Task: estimate the TASK result for an O vacancy near the interface of orthorhombic HfO₂(100) on amorphous SiO₂ (3.0 Å into orthorhombic HfO₂ from interface 2, site bonded to 4 Hf) (remark: one site in one model; a metastable level in HSE06; the defect moves or rebonds away from this site; a nearby site is lower; a lower state of another sort isn't counted; the same calculation in HSE06 missed its lab check).
Answer: Fermi energy, from the orthorhombic HfO₂ VBM, at which charge states +2 and +1 are equally stable 3.91 eV